- Co2(AsO4)(OH) (space group Pnnm): r2SCAN+U heat of formation -1.4 eV/atom
- KAsS2 (space group Cc): HSE06 calculated bandgap 2.8 eV
- ScIn3N4 (space group Cm): HSE06 calculated smallest direct band-gap energy Eg,dir 1.73 eV, calculated band-gap energy (incl. SOC) 1.73 eV
- Hf3AuN (space group Cmcm), elements: metals: r2SCAN lowest E_f (antisite pair) 4.18 eV
- Fe3Al2Si3 (space group P-1), (010) surface, no spin: r2SCAN+rVV10 workfunction 4.8 eV
- Y2O2Se (yttrium oxyselenide) (space group P-3m1): r2SCAN+rVV10 atomic volume 17 Å3/atom
- TlTaBr3Cl3 (space group R3m): an optimally tuned hybrid with spin-orbit coupling calculated bandgap 3.9 eV
- Y2Ta3Si4 (space group Pnma): r2SCAN heat of formation -0.8 eV/atom
- La5Ir2Hg2 (space group Cmce): r2SCAN ρ_calc 9.47 g/cm³, E_hull (compound itself excluded from the hull) 36 meV/atom, cohesive energy Ec 4.54 eV/atom, DOS(EF) 0.81 per eV per atom
- (102) Cd3ZnS4 surface (space group I-42m): r2SCAN+rVV10 ionization energy 6.3 eV
- NaNbO3 (sodium metaniobate) (space group Pnma), (011) slab: r2SCAN surface formation energy 0.2 J m-2
- RhB12S11O54 (space group P1): HSE06 calculated bandgap 2.4 eV